Simulation summary

## amorphous SiO$_2$ with a surface OH density of 4.1 nm⁻², band of the bend of OH bonded to Si (the highest in wavenumber of 3 such; one mode per cell) at the reacting site before the step O-H* + Si(nPr)(OMe)3 → O-Si(OMe)3* + C3H8, 1.5 nm² cell
r²SCAN+rVV10 results
remark: such values missed their lab check in r2SCAN+rVV10; one small patch, and a learned potential made the glass
harmonic frequency: 1142 cm^-1
harmonic wavenumber after deuteration (H → D): 856 cm^-1